{"compound": "low-density amorphous InGaZnO4 (5.53 g/cm³)", "system": "O atom (neighbours Ga at 1.81 Å (which has 4 O), Zn at 1.93 Å (4 O), Zn at 1.93 Å (4 O)), no defects, quench #8, broadening = 1 eV, energy calibrated to expt. ZnO peak", "method": "LAK with a full core hole on r2SCAN geometries", "remark": "such values missed their lab check; a learned potential made the glass", "onset of the O K-edge absorption (where the cross-section reaches 0.25 Mb) [eV]": 532.11, "centroid of the O K-edge absorption (over 528 to 548 eV) [eV]": 538.39, "peak energy of the O K-edge absorption (1st of 2 peaks) [eV]": 535.6, "peak energy of the O K-edge absorption (2nd of 2 peaks) [eV]": 537.3}
{"compound": "α-quartz silicon dioxide", "space_group": "P3221", "system": "O-site N neighboring Si-site Zr, charge +2, spin 1/2, about C1 symmetry, nucleus: Si with 3 O at 1.58 to 1.69 Å and 1 N at 1.79 Å, 1.79 Å from the atom with the most spin", "method": "PBEsol on HSE06 geometries", "net spin on the atom (in its Voronoi cell) [electrons]": 0.012}
{"compound": "monoclinic zirconium dioxide", "space_group": "P21/c", "system": "Zr-site Ca neighboring O-site F, defect charge -1, O site with CN = 3, host d(O–Zr) = 2.05–2.16 Å", "method": "DFT (r2SCAN)", "remark": "such values missed their lab check", "initial-state O 1s binding-energy shift from the perfect crystal (one atom 3.3 Å from the defect's centre) [eV]": -0.08, "initial-state O 1s binding-energy shift from the perfect crystal (one atom 3.4 Å from the defect's centre, the lower in value of 2 sorts there) [eV]": -0.42, "initial-state O 1s binding-energy shift from the perfect crystal (one atom 3.4 Å from the defect's centre, the higher in value of 2 sorts there) [eV]": -0.12, "initial-state O 1s binding-energy shift from the perfect crystal (one atom 3.6 Å from the defect's centre, the lower in value of 2 sorts there) [eV]": -0.13, "initial-state O 1s binding-energy shift from the perfect crystal (mean over 2 atoms 3.6 Å from the defect's centre, the higher in value of 2 sorts there) [eV]": -0.07}
{"compound": "bare TiC(100)", "system": "ordered monolayer of the carboxylic acid C7H6O2 (R-COOH → RCOO* + ½ H2, R = phenyl), 3.57 molecules per nm², 1 per cell", "method": "optB88-vdW on rev-vdW-DF2 geometries", "remark": "not checked against measurements", "reaction energy per molecule (from the uncoated surface and the gas, negative if favourable) [eV]": -1.57}
{"compound": "wurtzite gallium(III) nitride", "system": "Ga-site B neighboring Ga-site Be, charge 0, Cs symmetry, atom: the defect's Be, with 3 N as neighbours", "method": "DFT (r2SCAN)", "single-atom (Einstein) wavenumber (stiffest axis, with all other atoms held) [cm-1]": 681, "single-atom (Einstein) wavenumber (middle axis, with all other atoms held) [cm-1]": 662, "single-atom (Einstein) wavenumber (softest axis, with all other atoms held) [cm-1]": 476}
{"compound": "GaSb (F-43m) with Si on 3.12% of the Ga sites (5.5×10²⁰ cm⁻³)", "system": "periodic array of neutral dopants, at the undoped r2SCAN+rVV10 lattice, no spin-orbit coupling", "method": "LAK on r2SCAN geometries", "remark": "not checked against measurements", "dopant scattering potential for electrons (rms matrix element times cell volume, between states 0.89 Å⁻¹ apart and 0.14 eV from the band edge) [eV Å³]": 94}
{"compound": "amorphous indium zinc oxide with an atomic In:Zn ratio of 2:1", "system": "O atom (bonded to 2 In and 2 Zn at 1.92 to 2.29 Å), non-defective cell, melt-quench realization 8", "method": "DFT (r2SCAN)", "remark": "such values missed their lab check; a learned potential made the glass", "quadrupole coupling C_Q of ¹⁷O [MHz]": -1.39, "field-gradient asymmetry η": 0.85}
{"compound": "reaction SiCl4* → SiCl3* + Cl* on Si-terminated MnP-type RhSi(011) (axes b < a < c) precovered with 3.8 CH2CHCH2 per nm²", "system": "in-plane cell area 1.58 nm²", "method": "harmonic transition-state theory on optB88-vdW//rev-vdW-DF2", "remark": "the same calculation in rev-vdW-DF2 missed its lab check on clean surfaces' barriers; counts from the reactant's rearranged layer; the top may be too high, as its layer is in a higher form than the reactant's; the barrier may be too low, as DFT didn't follow the whole path; may be too fast, as any rise to the separated fragments isn't counted", "log10 of the reaction probability per collision from the gas (300 °C, if the layer doesn't block it)": -15.0}
{"compound": "reaction Cu(hfac)(vtms)(g) + 3/2 [AlI3]2(g) + 7/2 H2(g) → CuAl2(s) + Al(hfac)I2(g) + vtms(g) + 7 HI(g)", "system": "hfac: hexafluoroacetylacetonate, vtms: vinyltrimethylsilane, SiC5H12", "method": "CCSD(T) with measured sublimation enthalpies and rev-vdW-DF2's formation energy of the solid", "reaction enthalpy at 298 K [eV]": 6.09}
{"compound": "adsorbed MoF5 on tetragonal MoSi2(112) (Si termination, 6.5 Cl/nm² preadsorbed)", "system": "in-plane cell area 1.24 nm²", "method": "optB88-vdW//rev-vdW-DF2", "remark": "the same calculation in rev-vdW-DF2 missed its lab check on clean surfaces; the surface itself rearranges; the layer rearranges into a higher form than its reference, and a lower one may exist; may include a further rebuilding of the surface", "adsorption energy (negative if bound) [eV]": -1.36}
{"compound": "bare RuO2(110) surface", "system": "ordered monolayer of the carboxylic acid C9H18O2 (R-COOH → RCOO* + H*, R = octyl, H* on a surface anion), coverage 2.55 molecules nm⁻², 1 per surface cell", "method": "BEEF-vdW on rev-vdW-DF2 geometries", "remark": "not checked against measurements; r2SCAN+rVV10's magnetism here may be an artefact", "work function of the uncoated surface [eV]": 5.78}
{"compound": "hydrogen interstitial (H_i) in a-In-Ga-Zn-O with In:Ga:Zn = 4:1:1", "system": "sample #6, 174 atoms", "method": "r2SCAN + transition-state theory", "remark": "a learned potential made the glass; the activation energy is too high, to judge by measurements", "log10 of the defect's diffusivity in cm²/s (charge +1, at 100 °C)": -18.5, "log10 of the defect's diffusivity in cm²/s (charge +1, at 200 °C)": -14.7, "log10 of the defect's diffusivity in cm²/s (charge +1, at 300 °C)": -12.2, "log10 of the defect's diffusivity in cm²/s (charge +1, at 400 °C)": -10.5}
{"compound": "bare NiSi(010), in the setting Pnma, whose b is the shortest axis", "system": "C atom (bonded to 3 H and N; C-N 1.48 Å; one of 2 alike) of intact adsorbed Ta(NMe2)5, coverage 0.44 per nm²", "method": "PBEsol ΔSCF on r2SCAN+rVV10 geometries", "remark": "its lab check passed, but had no case like this; the thin slab distorts; the surface is metastable, as it has a lower form; at best metastable, as a reacted form is lower", "core-level C 1s binding energy (from the Fermi level, calibrated to one measured line) [eV]": 285.52}
{"compound": "substrate-free ZrO2 film 6 cation layers thick, cut parallel to the (-111) plane of the monoclinic P21/c crystal", "system": "1 Zr of the second cation layer replaced by Zn, with 1 O vacancy, per 44 Å² cell, no adsorbates", "method": "PBEsol on r2SCAN+rVV10 geometries", "remark": "not checked against measurements", "solution energy (taking up wurtzite ZnO and giving off monoclinic ZrO2) [eV per Zn]": 1.621, "change on doping in the vacuum-level step (face near the dopants minus far face) [eV]": -0.01}
{"compound": "theta-aluminum oxide", "system": "O-site N neighboring O-site N, charge -1, spin 1/2, on the O site with 3 Al at a mean 1.79 Å and the O site with 3 Al at a mean 1.79 Å, about C2h symmetry, nucleus: O with 3 Al at 1.78 to 1.87 Å, 2.92 Å from the atom with the most spin, mean of 4 alike", "method": "hybrid DFT (HSE06)", "remark": "this charge is never the stable one", "principal ¹⁷O hyperfine value (smallest in size) [MHz]": -0.97, "principal ¹⁷O hyperfine value (middle in size) [MHz]": -1.03, "principal ¹⁷O hyperfine value (largest in size) [MHz]": -4.42, "core-polarization part of the isotropic ¹⁷O hyperfine coupling [MHz]": 0.74}
{"compound": "hydroxylated (0001) slab of wurtzite ZnO (bridging OH: 5.6 nm⁻²)", "system": "surface Zn atom (bonded to 4 O; 1.2 Å below the adsorbate-free surface's top heavy atom; one of 3 alike) beside reacted B2H6 (rearranged), surface coverage 0.92 nm⁻²", "method": "r2SCAN on r2SCAN+rVV10 geometries", "remark": "the slab has an unscreened polarization field; other products may be lower", "Bader charge of Zn (ground state) [e]": 1.29, "Bader charge of Zn (with the core hole, counting its charge) [e]": 1.87, "range of the initial-state Zn 2p3/2 shifts over the like atoms (highest less lowest) [eV]": 0.23}